{"formula": "B1 Fe2 La1 Si1", "sg": "#107", "xc": "DFT-r2SCAN", "average Bader volume of La [Å³]": 21.3, "average Bader volume of Fe [Å³]": 12.3, "average Bader volume of Si [Å³]": 19.1, "average Bader volume of B [Å³]": 12.5}
{"formula": "C3H6N4O5", "sg": "P21/c", "xc": "r2SCAN+rVV10", "average Bader volume of C [Å³]": 6.6, "average Bader volume of H [Å³]": 5.0, "average Bader volume of O [Å³]": 15.0, "average Bader volume of N [Å³]": 8.1}
{"formula": "Pa1 Rb3 Sn2 Te6", "sg": "#12", "xc": "r2SCAN+rVV10", "average Bader volume of Rb [Å³]": 30.3, "average Bader volume of Pa [Å³]": 22.7, "average Bader volume of Sn [Å³]": 26.3, "average Bader volume of Te [Å³]": 48.3}
{"formula": "Li2Ca3Cl8", "sg": "Cmce", "xc": "r2SCAN+rVV10", "average Bader volume of Li [Å³]": 3.8, "average Bader volume of Ca [Å³]": 13.1, "average Bader volume of Cl [Å³]": 34.8}
{"formula": "C₁₃H₁₂BrCl₂NO₅", "sg": "#2", "xc": "r2SCAN+rVV10", "average Bader volume of C [Å³]": 8.9, "average Bader volume of H [Å³]": 6.2, "average Bader volume of O [Å³]": 14.9, "average Bader volume of N [Å³]": 10.7, "average Bader volume of Br [Å³]": 33.6, "average Bader volume of Cl [Å³]": 28.4}
{"formula": "Au1 Rh4 Ti3", "sg": "#123", "xc": "DFT-r2SCAN", "average Bader volume of Ti [Å³]": 9.2, "average Bader volume of Rh [Å³]": 18.1, "average Bader volume of Au [Å³]": 19.2}
{"formula": "C₁₆H₁₂Br₂N₄Zn", "sg": "#2", "xc": "r2SCAN+rVV10", "average Bader volume of Zn [Å³]": 12.3, "average Bader volume of C [Å³]": 10.0, "average Bader volume of N [Å³]": 14.6, "average Bader volume of H [Å³]": 6.5, "average Bader volume of Br [Å³]": 42.0}
{"formula": "Co1 La5 Rh1", "sg": "#11", "xc": "DFT-r2SCAN", "average Bader volume of La [Å³]": 33.0, "average Bader volume of Co [Å³]": 25.5, "average Bader volume of Rh [Å³]": 32.0}
{"formula": "Ba3 La1 O12 Ta3", "sg": "#160", "xc": "DFT-r2SCAN", "average Bader volume of Ba [Å³]": 20.8, "average Bader volume of La [Å³]": 19.6, "average Bader volume of Ta [Å³]": 9.1, "average Bader volume of O [Å³]": 12.9}
{"formula": "Br1 Cr2 I1 Se2", "sg": "#25", "xc": "r2SCAN+rVV10", "average Bader volume of Cr [Å³]": 10.7, "average Bader volume of Se [Å³]": 27.0, "average Bader volume of I [Å³]": 42.8, "average Bader volume of Br [Å³]": 34.7}
{"formula": "Ag1 Ca1 Pd1 Y1", "sg": "#216", "xc": "DFT-r2SCAN", "average Bader volume of Ca [Å³]": 13.6, "average Bader volume of Y [Å³]": 16.9, "average Bader volume of Pd [Å³]": 30.9, "average Bader volume of Ag [Å³]": 28.9}
{"formula": "IrPtIn2", "sg": "P4/mmm", "xc": "DFT-r2SCAN", "average Bader volume of Ir [Å³]": 19.8, "average Bader volume of Pt [Å³]": 20.4, "average Bader volume of In [Å³]": 14.2}